{"compound": "orthorhombic CoNiAgCu", "space_group": "Pmm2, orthorhombic", "system": "Cd(Ag), site fraction 1/8", "method": "DFT-r2SCAN", "DOS within ~0.4 eV of E_F [states/eV per atom]": 0.654, "spin polarization ratio near the Fermi energy [%]": -52.14, "total spin moment per cell [Bohr magnetons]": 19.58, "max. atomic spin moment m_s [Bohr magnetons]": 2.056}
{"compound": "tetragonal In5Sn3", "space_group": "P4/mmm, tetragonal", "system": "Ag(In) (site 1 of 3), site fraction 1/20", "method": "GAM", "remark": "doubtful: it includes the strain energy of another functional's geometry", "ΔE_sub [eV]": 0.29}
{"compound": "La2Zn4Al3Si", "space_group": "P-4m2", "system": "neutral Al vacancy (5-fold site), 40-atom cell", "method": "DFT-r2SCAN", "average outward movement of the atoms coordinating the defect site [Å]": -0.237, "largest displacement of a host atom [Å]": 0.280}
{"compound": "monoclinic Ga2Al2As3Sb", "space_group": "Cm, monoclinic", "system": "Ge(Sb) (site 2 of 2), site fraction 1/6", "method": "r²SCAN+D3(BJ)-ATM", "ΔE_sub [eV]": 0.38}
{"compound": "tetragonal Pd5Cu2Sb", "space_group": "I4/mmm, tetragonal", "method": "DFT-PBEsol", "volume [A^3/atom]": 14.4}
{"compound": "cubic ZrNi4In", "space_group": "F-43m, cubic", "system": "Cd(In), site fraction 1/4", "method": "DFT-HSE06", "DOS within ~0.4 eV of E_F [states/eV per atom]": 0.565}
{"compound": "trigonal PS2", "space_group": "P-3m1, trigonal", "method": "vdW-DF3-opt1", "DOS within ~0.4 eV of E_F [states/eV per atom]": 0.357}
{"compound": "rhombohedral KHoS2", "space_group": "R-3m, rhombohedral", "method": "DFT-r2SCAN", "remark": "not the ground state", "heat of formation [eV/atom]": -2.25}